Formula & System & Functional & Remark & Result \\
\hline
amorphous phase of ZrSiO4 & one Ne atom & PBE0-D3(BJ) on r²SCAN+rVV10 geometries & not checked against measurements; a learned potential made the glass & E(host + gas) − E(host) − E(free gas) at the most stable site (median of 5 cells) 0.04 eV \\
Si-rich a-SiN:H with 13 at.% H (Si52N56H16 model) & one H2 molecule & r²SCAN+rVV10 & not checked against measurements; the glass is a bond-switching model & E(host + gas) − E(host) − E(free gas) at the most stable site (median of 5 cells) -0.11 eV; ZPE-corrected solution energy at the most stable site (relative to the free gas, negative if bound, median of 5 cells) -0.04 eV \\
amorphous La2Si2O7 & one N2 molecule & r²SCAN on r²SCAN+rVV10 geometries & not checked against measurements; a learned potential made the glass; in some cells a lower site may be missing & E(host + gas) − E(host) − E(free gas) at the most stable site (median of 5 cells) 0.61 eV \\
amorphous phase of Y2Si2O7 & one H2O molecule & r²SCAN on r²SCAN+rVV10 geometries & not checked against measurements; a learned potential made the glass; for the intact gas, which may also react with the glass & E(host + gas) − E(host) − E(free gas) at the most stable site (median of 5 cells) -0.98 eV \\
hydrogenated amorphous silicon (a-Si:H) containing 10% hydrogen (H12Si108 supercell) & one Xe atom & PBE0-D3(BJ) on r²SCAN+rVV10 geometries & not checked against measurements; a learned potential made the glass & E(host + gas) − E(host) − E(free gas) at the most stable site (median of 5 cells) 0.16 eV \\